Calculated properties

## bare Cu(111) slab, reaction [C6H6N]* + SiH(NMe2)3 → NMe2* + [C6H6N]SiH(NMe2)2 (SiH(NMe2)3 = tris(dimethylamino)silane) at a full inhibitor layer of aniline (bound by aniline → C6H6N* + ½ H2; 5.4 per nm²), less one molecule per cell,, in-plane cell area 1.48 nm²
rev-vdW-DF2//r²SCAN+rVV10 results
remark: not checked against measurements; a lower path may exist; a surface atom is drawn up, over an unknown barrier; an inhibitor lifts off the surface, over an unknown barrier; from a constrained structure, not a true saddle
transition-state level, with the zero of energy at the separated reactants: 3.66 eV
E_TS − E_IS, with the adsorbed state as initial state (IS): 4.15 eV

## bare Ru(0001), tetrakis(dimethylamido)hafnium adsorbed on a full inhibitor layer of 1,2-ethanedithiol (bound by ethanedithiol → C2H5S2* + ½ H2; 3.2 per nm²), 1.57 nm² cell
r²SCAN+rVV10 results
remark: the inhibitors move aside, over an unknown barrier
net Bader charge of the adsorbed molecule: -0.05 e

## β-Si3N4(0001) with 6.0 OH and 6.0 NH per nm², carrying the product of O-H* + Mo(NtBu)2(NMe2)2 → O-Mo(NtBu)2(NMe2)* + HNMe2, reaction Mo(NtBu)2(NMe2)* + H2 → MoH(NtBu)2* + HNMe2, in-plane cell area 1.50 nm², pressure of the gas 10 Pa
transition-state theory on rev-vdW-DF2//r²SCAN+rVV10 results
remark: not checked against measurements; the adsorbed and transition states count from slightly different forms of the surface; the precursor's own reaction is doubtful; the reference surface relaxed to a lower form; the slab has a lower form
Arrhenius activation energy of the surface reaction starting from the adsorbed state at 250 °C: 1.50 eV
base-10 logarithm of the unimolecular rate constant from the adsorbed state in s⁻¹ at 250 °C: -4.0

## amorphous HfO2 film surface with an areal OH density of 6.7/nm², HfCl4 adsorbed on a full inhibitor layer of pinacolborane (bound by HBpin + H* → BC6H12O2* + H2; 3.3 per nm²), less one molecule per cell,, in-plane cell area 1.19 nm², pressure of the gas 10 Pa
transition-state theory on r²SCAN+rVV10 results
remark: not checked against measurements; it binds more strongly between the inhibitors; one patch of a glass that a learned potential made; with estimated vibrations
log10 of the equilibrium site occupancy (fraction of sites) by the intact molecule at 250 °C, neglecting reactions: -7.8

## clean p(2×2)-reconstructed Si0.5Ge0.5(100) surface with asymmetric dimers, Si3H8 adsorbed, in-plane cell area 1.22 nm²
transition-state theory on HSE06-D3(BJ)//r²SCAN+rVV10 results
remark: not checked against measurements; one random arrangement of the alloy
Arrhenius activation energy of molecular desorption at 250 °C: 0.94 eV
decadic logarithm of the molecular desorption rate constant in s⁻¹ at 150 °C: 5.8
decadic logarithm of the molecular desorption rate constant in s⁻¹ at 250 °C: 8.0
decadic logarithm of the molecular desorption rate constant in s⁻¹ at 350 °C: 9.4
decadic logarithm of the molecular desorption rate constant in s⁻¹ at 450 °C: 10.4

## clean TiN(100), dimethylbis(methylcyclopentadienyl)hafnium adsorbed, in-plane cell area 1.78 nm²
r²SCAN+rVV10 results
dipole moment change per cell upon adsorption (positive end outward = positive): 0.53 e Å
ΔΦ: -0.55 eV
zero-point correction to the adsorption energy, ΔE_ZPE: 0.02 eV
harmonic adsorption entropy at 250 °C and 1 bar: -196 J/(mol K)

## bare Mo(110) slab, reaction [C5H7O2]* + MoF6 → F* + [C5H7O2]MoF5* at a full inhibitor layer of acetylacetone (enol) (bound by Hacac → C5H7O2* + ½ H2; 3.3 per nm²), in-plane cell area 1.54 nm²
optB88-vdW//r²SCAN+rVV10 results
remark: not checked against measurements; the adsorbed precursor is ionized, so this holds only at about one per cell
E_TS − E_IS, with the adsorbed state as initial state (IS): 2.86 eV

## hydroxylated SiO2(101) in the α-cristobalite phase with 4.9 single (Q³) silanol sites per nm², reaction O-[C3H9Si]* + MoCl5 → O-MoCl4* + [C3H9Si]Cl at a full inhibitor layer of (dimethylamino)trimethylsilane (bound by SiMe3(NMe2) + H* → SiC3H9* + C2H7N; 2.5 per nm²), less one molecule per cell,, in-plane cell area 1.63 nm²
r²SCAN+rVV10 results
remark: not checked against measurements
final-state energy with products adsorbed, relative to reactants at infinite separation: -0.05 eV
reaction energy from the separated reactants to the separated products: -0.21 eV

## 2×1-reconstructed Ge(100) with both atoms of each dimer terminated by one H apiece, HfCl4 adsorbed, in-plane cell area 1.28 nm²
transition-state theory on r²SCAN+rVV10 results
remark: not checked against measurements
Arrhenius activation energy of molecular desorption at 250 °C: 0.45 eV
log10(ν_des / s⁻¹) for desorption of the intact molecule at 250 °C: 16.3
decadic logarithm of the molecular desorption rate constant in s⁻¹ at 150 °C: 10.9
decadic logarithm of the molecular desorption rate constant in s⁻¹ at 250 °C: 11.9
decadic logarithm of the molecular desorption rate constant in s⁻¹ at 350 °C: 12.6
decadic logarithm of the molecular desorption rate constant in s⁻¹ at 450 °C: 13.1

## bare W(110) slab, (cyclopentadienyl)tris(dimethylamido)hafnium adsorbed on a full inhibitor layer of 1-octanethiol (bound by OctSH → C8H17S* + ½ H2; 6.1 per nm²), in-plane cell area 1.48 nm²
transition-state theory on optB88-vdW//r²SCAN+rVV10 results
remark: not checked against measurements; with estimated vibrations
decadic logarithm of the molecular desorption rate constant in s⁻¹ at 150 °C: 12.1

## clean NiAl(110), reaction [C4H9S]* + MoCl5 → Cl* + [C4H9S]MoCl4 at a full inhibitor layer of butanethiol (bound by BuSH → C4H9S* + ½ H2; 6.5 per nm²), in-plane cell area 0.92 nm², pressure of the gas 10 Pa
transition-state theory on optB88-vdW//r²SCAN+rVV10 results
remark: not checked against measurements; an inhibitor lifts off the surface, over an unknown barrier; from a constrained structure, not a true saddle; includes a rearrangement of the surface; the adsorbed precursor is ionized, so this holds only at about one per cell; the top is only an upper limit; the top may be a constrained point on the way into the layer; with estimated vibrations
Arrhenius activation energy of the surface reaction starting from the adsorbed state at 400 °C: 2.26 eV
base-10 logarithm of the unimolecular rate constant from the adsorbed state in s⁻¹ at 400 °C: -4.3

## bare Pt(111), reaction [C4H7O]* + Ru(tmm)(CO)3 → [C4H7O]Ru(tmm)(CO)2* + CO (Ru(tmm)(CO)3 = tricarbonyl(trimethylenemethane)ruthenium) at a full inhibitor layer of butanal (bound by butanal → C4H7O* + ½ H2; 5.4 per nm²), 1.67 nm² cell, gas at 10 Pa
transition-state theory on rev-vdW-DF2//r²SCAN+rVV10 results
remark: not checked against measurements; from a constrained structure, not a true saddle; the reference layer relaxed to a lower form; with estimated vibrations
base-10 logarithm of the unimolecular rate constant from the adsorbed state in s⁻¹ at 250 °C: -31.7

## 2×1-reconstructed Si(100) with both atoms of each dimer terminated by one H apiece, reaction Ru(acac)2(CO)2 → RuC12H14O6* (in which the surface's Si-Si bond parts; Ru(acac)2(CO)2 = bis(acetylacetonato)dicarbonylruthenium), in-plane cell area 2.36 nm²
HSE06-D3(BJ)//r²SCAN+rVV10 results
remark: not checked against measurements
final-state energy with products adsorbed, relative to reactants at infinite separation: -0.21 eV

## amorphous MoO3 with 4.1 OH/nm² (model of the native oxide on Mo), tricarbonyl(trimethylenemethane)ruthenium adsorbed on a full inhibitor layer of aniline (bound by aniline + OH* → C6H6N* + H2O; 2.7 per nm²), less one molecule per cell,, in-plane cell area 1.46 nm²
r²SCAN+rVV10 results
remark: not checked against measurements; one patch of a glass that a learned potential made
molecular adsorption energy (negative if bound): -0.99 eV

## amorphous Al2O3 film surface with an areal OH density of 7.2/nm², GaCl3 adsorbed on a full inhibitor layer of aniline (bound by aniline + OH* → C6H6N* + H2O; 4.5 per nm²), less one molecule per cell,, in-plane cell area 1.11 nm²
optB88-vdW//r²SCAN+rVV10 results
remark: not checked against measurements; it binds more strongly between the inhibitors; one patch of a glass that a learned potential made; the slab has a lower form
molecular adsorption energy (negative if bound): -1.26 eV

## wurtzite CoO(0001) with 5.7 bridging OH per nm² (a model of cobalt's native oxide), reaction O-[C6H11]* + MoCl5 → O-MoCl4* + [C6H11]Cl* at a full inhibitor layer of 3-hexyne (bound by hexyne + H* → C6H11*; 2.8 per nm²), less one molecule per cell,, 1.40 nm² cell, gas at 10 Pa
transition-state theory on rev-vdW-DF2//r²SCAN+rVV10 results
remark: not checked against measurements; an unconfirmed saddle; its electronic state is in doubt; other bonds change too; this method nearly closes the oxide's gap; with estimated vibrations
log10 of the net rate per site in s⁻¹ at 250 °C, for this reaction in the absence of competing ones: -8.8
log10 of the net rate per site in s⁻¹ at 400 °C, for this reaction in the absence of competing ones: -3.9
log10 of the net rate per site in s⁻¹ at 550 °C, for this reaction in the absence of competing ones: -0.8

## amorphous WO3 with 4.1 OH/nm² (model of the native oxide on W), reaction C5H13O2Si* + H2 → C5H14O2Si + H* at a full inhibitor layer of trimethoxy(propyl)silane (bound by Si(nPr)(OMe)3 + H* → SiC5H13O2* + CH4O; 2.0 per nm²), in-plane cell area 1.46 nm²
optB88-vdW//r²SCAN+rVV10 results
remark: r2SCAN+rVV10 missed its lab check on layers' densities and losses; one patch of a glass that a learned potential made
final-state energy with products adsorbed, relative to reactants at infinite separation: 1.16 eV
reaction energy from the separated reactants to the separated products: 2.30 eV
byproduct desorption energy, E_des: 1.14 eV

## OH-terminated wurtzite ZnO(0001) with a bridging hydroxyl density of 5.6 nm⁻², reaction [C4H9S]* + HfCl4 → Cl* + [C4H9S]HfCl3* at a full inhibitor layer of butanethiol (bound by BuSH + OH* → C4H9S* + H2O; 5.5 per nm²), in-plane cell area 1.44 nm², pressure of the gas 10 Pa
transition-state theory on optB88-vdW//r²SCAN+rVV10 results
remark: not checked against measurements; from a constrained structure, not a true saddle; in the adsorbed product the ligand only bridges to the surface; other bonds change too; the polar slab has an unscreened field; the product can fall back, so it assumes a further step that takes 1 s; the top may be a constrained point on the way into the layer; the top of the way in, as none of the reaction's own was located; with estimated vibrations
log10 of the net rate per site in s⁻¹ at 150 °C, for this reaction in the absence of competing ones: -25.4
log10 of the net rate per site in s⁻¹ at 250 °C, for this reaction in the absence of competing ones: -21.9
log10 of the net rate per site in s⁻¹ at 350 °C, for this reaction in the absence of competing ones: -20.5

## bare C54-TiSi2(001), (2,4-dimethylpentadienyl)(ethylcyclopentadienyl)ruthenium adsorbed, 1.57 nm² cell, gas at 10 Pa
transition-state theory on optB88-vdW//r²SCAN+rVV10 results
remark: not checked against measurements; its electronic state is in doubt; the adsorbed molecule has a nearly broken bond; the slab has a lower form
log10 of the equilibrium site occupancy (fraction of sites) by the intact molecule at 250 °C, neglecting reactions: 0.0